Computed values

Crystal, Space group, Theory, Result, experiment
trigonal tungsten molybdenum nitride (WMo5N3), P3m1, DFT (r2SCAN), a-axis lattice constant 2.879 Å; cell parameter along the c axis 15.01 Å, -
A15 Mo3Si, Pm-3n, DFT (r2SCAN), a-axis lattice constant 4.885 Å, a = 4.89 Å (cubic)